Calculated properties

Crystal & Symmetry & Theory & Remark & Formation enthalpy [eV atom⁻¹] & experimental value \\
\hline
Cd3LaZr2 & P4/mmm & BEEF-vdW & - & -0.1 & - \\
MnNi$_{7}$ & P$\bar{6}$m2 & PET-OMat-S (machine-learned potential) & - & 0.0 & - \\
MoWPt$_{6}$Ge$_{8}$ & R3 & mBEEF & doubtful: it includes the strain energy of another functional's geometry & -0.2 & - \\
In$_{2}$Al$_{5}$P$_{5}$As$_{2}$ & R3m & DFT (PBEsol) & - & -0.4 & - \\
Na2SiS3 & Cmc21 & DFT (PBEsol) & - & -1.0 & - \\
CsCl-type InSe & Pm-3m & PET-MAD-S 1.6 (machine-learned potential) & - & -0.2 & InSe (phase not stated): formation enthalpy -118 kJ/mol (298.15 K) \\
Zr2Ta2FeCo & P4212 & PET-OMat-S (machine-learned potential) & - & -0.1 & - \\
MgZrCu & P4/nmm & DFT (PBEsol) & - & -0.1 & - \\
CaScSeS & R3m & DFT (r2SCAN) & - & -2.1 & - \\
Ga$_{4}$NAs$_{2}$Sb & R3m & vdW-DF2 & doubtful: it includes the strain energy of another functional's geometry & 0.0 & - \\
Ba$_{2}$TlSbO$_{6}$ & P4/mmm & DFT (PBEsol) & - & -2.0 & - \\
Ag$_{3}$TaSeTe$_{3}$ & R3m & PET-OMat-S (machine-learned potential) & - & -0.2 & - \\